With HSE06 ΔSCF on r2SCAN+rVV10 geometries, we obtain for a surface Zn atom (bonded to 4 O; 1.2 Å below the adsorbate-free surface's top heavy atom; one of 3 alike) beside reacted B2H6 (rearranged) on hydroxylated wurtzite ZnO(0001), with 5.6 bridging OH per nm² (coverage 0.92 per nm²) (remark: its lab check passed, but had no case like this; the slab has an unscreened polarization field; the slab's own field lowers the top's lines by roughly 0.2 eV against the substrate's; its calibration, in a metal, may not carry over; other products may be lower) a Zn 2p3/2 BE (vs. E_vac of the adsorbate-free surface, one-point calibration to experiment) of 1024.59 eV.